DFT results

Task: estimate the optB86b-vdW result for a (001) film of NiAu2Zn2 (about 11 Å thick (on the ordered crystal's own axes)).
Answer: work function 4.6 eV

Q: What does BEEF-vdW give for Ge<sub>2</sub>Te<sub>2</sub>S (No. 36)?
A: The density of states within about 0.2 eV of the Fermi level is 0.405 states/eV per atom.

Q: What does GGA-PBEsol give for RhCo<sub>2</sub>Pt (No. 119)?
A: The calculated band gap is 0.0 eV.

Task: estimate the GGA-PBEsol result for a Lu dopant on an Y site (Lu<sub>Y</sub>) (next to 2 Al, 10 Y and 1 Zn) in Y<sub>8</sub>ZnAl<sub>2</sub> (No. 2) (sublattice concentration 1/24).
Answer: substitution energy 0.1 eV

Task: estimate the r²SCAN result for Mn<sub>2</sub>CoBi<sub>3</sub>S<sub>6</sub> (No. 12) (remark: doubtful).
Answer: bulk modulus 73 GPa

Task: estimate the r²SCAN+D3(BJ) result for Rh substituting for Si in orthorhombic BeSiN2 (Pna21) (1 in 8).
Answer: net spin moment of the cell 1 μB and largest spin moment on one atom 0.434 μB

Q: What does LDA give for Zr<sub>4</sub>NS(110) surface (No. 109) (8.4 Å thick film)?
A: The density of states within about 0.2 eV of the Fermi level is 0.975 states/eV per atom.

Task: estimate the r²SCAN+rVV10 result for neutral antisite Se on the Cr sublattice (Se<sub>Cr</sub>) (next to 3 S and 3 Se) in ordered CrS<sub>1.5</sub>Se<sub>0.5</sub> (No. 156) (supercell of 24 atoms) (remark: doubtful).
Answer: mean outward shift of the defect site's first shell of neighbours 0.215 Å and largest shift of a host atom 0.288 Å

Q: What does HSE06 give for CoPtNi<sub>3</sub> (No. 107)?
A: The calculated band gap is 0.0 eV.

Task: estimate the r²SCAN result for MgYTl(10-10) surface (No. 189) (6.5 Å thick film).
Answer: surface energy 1.3 J/m²

Task: estimate the HSE06 result for a (001)-oriented film of CaIn<sub>2</sub>Ir<sub>4</sub>Ge<sub>4</sub> (thickness t ≈ 13 Å (ordered-cell indices), Pb substitution at the outermost Ge sites).
Answer: density of states within about 0.2 eV of the Fermi level 0.346 states/eV per atom

Task: estimate the HSE06 result for Mn<sub>6</sub>Al<sub>17</sub>CdSi<sub>2</sub> (No. 8).
Answer: calculated gap between filled and empty levels 0.000 eV

Task: estimate the r²SCAN+rVV10 result for the (11-20) surface of LaNiSb (P63/mmc) (8.7 Å film).
Answer: surface energy 1.3 J/m²

Q: What does GGA-PBEsol give for the (010) surface of TiPtGe2 (Pmc21) (12.9 Å film)?
A: The surface energy is 1.5 J/m².

Task: estimate the r²SCAN+D3(BJ) result for a two-dimensional crystal of InSbSTe<sub>2</sub> (No. 6) (1 ML) (remark: doubtful).
Answer: electron affinity 4.9 eV

Task: estimate the LAK result for ZrTe<sub>2</sub>S (No. 11) (remark: doubtful: it includes the strain energy of another functional's geometry).
Answer: energy of mixing from ZrS3 and ZrTe3 in the P21/m structure 69.39 meV/atom

Q: What does r²SCAN give for a Sr dopant on an In site (Sr<sub>In</sub>) in phi-AgIn<sub>2</sub> (No. 140) (sublattice concentration 1/16) (remark: doubtful: the k-mesh, or the interpolation on it, may be too coarse)?
A: The lattice constant a is 6.900 Å and the lattice constant c is 5.801 Å.

Q: What does HSE06 give for a neutral vacancy on the Y sublattice (V<sub>Y</sub>) (next to 2 Pt and 14 Zn) in Y<sub>3</sub>Pt<sub>2</sub>Zn<sub>9</sub> (No. 12) (supercell of 28 atoms)?
A: The density of states within about 0.4 eV of the Fermi level is 0.374 states/eV per atom.

Task: estimate the HSE06 result for AlB<sub>3</sub>P<sub>2</sub>As<sub>2</sub>(11-20) surface (No. 156) (5.1 Å thick film) (remark: doubtful: it includes the strain energy of another functional's geometry).
Answer: surface energy 0.9 J/m²

Q: What does r²SCAN give for CsCl-type RhGa(110) surface (8.5 Å thick film)?
A: The density of states within about 0.2 eV of the Fermi level is 0.411 states/eV per atom.

Task: estimate the optB88-vdW result for neutral antisite S on the Se sublattice (S<sub>Se</sub>) (site 1 of 3) in ordered Pb<sub>4</sub>SnS<sub>2.5</sub>Se<sub>2.5</sub> (No. 2) (40-atom host supercell, chemical potentials taken from the elemental phases) (remark: doubtful: it includes the strain energy of another functional's geometry).
Answer: defect formation energy -0.3 eV

Task: estimate the r²SCANh result for a P dopant on a N site (P<sub>N</sub>) in L-Mg<sub>2</sub>NF (sublattice concentration 1/10).
Answer: calculated widest gap near the Fermi level 3.303 eV and calculated gap between filled and empty levels 3.303 eV

Q: What does r²SCAN give for a neutral vacancy on the Zr sublattice (V<sub>Zr</sub>) (site 1 of 3) in Zr<sub>3</sub>Ta<sub>3</sub>Al<sub>2</sub>C<sub>4</sub> (No. 156) (36-atom host supercell, chemical potentials taken from the elemental phases)?
A: The defect formation energy is 5.1 eV.

Task: estimate the PET-OMat-S (machine-learned potential) result for a neutral vacancy on the Fe sublattice (V<sub>Fe</sub>) (next to 4 Fe, 3 Ga and 1 Ir) in Fe<sub>6</sub>IrGa (No. 166) (32-atom host supercell, chemical potentials taken from the elemental phases).
Answer: defect formation energy 1.2 eV